Simulation summary

Crystal	System	Theory	Remark	Transition-state imaginary frequency ν‡ (lower limit) [cm⁻¹]
α-cristobalite SiO2(101) with 4.9 Si-H per nm²	etch step (*O)3SiH + HF(g) + NH3(g) → (*O)2SiHF + *OH + NH3(g) (HF breaking the Si-O back bond, with NH3 as the proton's relay), lateral cell size: 1.63 nm²	r²SCAN+rVV10	the saddle covers only a later part of the step	281